Computed values

ZnCdMgSe₃ [P3m1, #156], on the lattice of MgCdZnS3 / DFT-r2SCAN / hole mass (harmonic mean over directions): 0.382 m_e
Ga₂FeSe₄ [I4̄2m, #121] / PET-OMat-S (machine-learned potential) / shear modulus (Hill average): 20.49 GPa / Young's modulus (Hill average): 51.85 GPa / elastic constant C11: 55.06 GPa / elastic constant C12: 32.03 GPa / elastic constant C13: 26.54 GPa / elastic constant C33: 51.99 GPa
ZrHfN₂Br₂, atomically thin sheet, +6% uniaxial strain in its plane, at right angles to a shortest lattice vector, other dimensions held / DFT-PBEsol / mean electron effective mass: 0.65 electron masses
Li3As [P63/mmc] / GW (G0W0 from PBE) / calculated band gap: 1.28 eV